Calculated properties

According to r2SCAN+rVV10, a surface O atom (bonded to Si, and to Si of the adsorbate; accepting an H bond from O; 0.2 Å below the adsorbate-free surface's top heavy atom) beside the adsorbed product of the step O-H* + SiMe3(NMe2) → O-SiMe3* + HNMe2 on α-quartz SiO2(10-10) with 7.6 vicinal silanols per nm² (adsorbed at a surface density of 0.76 × 10¹⁴ per cm²) (remark: the product may have lower forms) has an O–Si bond length of 1.62 Å, an O(surface)-Si(adsorbate) bond distance of 1.70 Å and a H···acceptor distance of the hydrogen bond accepted from O of 1.75 Å.